DFT (r2SCAN) predicts that ScPb₂TaO₆ (P2₁/c) has an energy relative to the Fm3̄m phase of -18.45 meV per atom.
hybrid DFT (HSE06) predicts that Ni₂CuSn (Pmmn) (remark: doubtful: it includes the strain energy of another functional's geometry) has an energy relative to the Fm3̄m phase of 2.86 meV per atom.
DFT (r2SCAN) predicts that K₂SnI₆ (P2₁/c) has an energy relative to the Fm3̄m phase of -35.84 meV per atom.
SevenNet-l3i5 (machine-learned potential) predicts that Cu₂Ge (Pnma) (remark: doubtful: it relaxed to a cell whose proportions differ from the given one's by over 8%) has an energy relative to the Fm3̄m phase of -96.53 meV per atom.
WC gives K3AlF6 (R-3) (remark: doubtful: it includes the strain energy of another functional's geometry) an energy relative to the Fm3̄m phase of -15.10 meV per atom.
vdW-DF gives IrTi₇ (P2/m) (remark: doubtful: it includes the strain energy of another functional's geometry) an energy relative to the Fm3̄m phase of -98.31 meV per atom.
DFT (PBEsol) gives cesium chlorostannate (I4/mmm) (started as P4/mnc) an energy relative to the Fm3̄m phase of 0.04 meV per atom.
DFT (PBEsol) predicts that MnCu₂Ga (F4̄3m) has an energy relative to the Fm3̄m phase of 9.33 meV per atom and a ν (Hill average) of 0.386.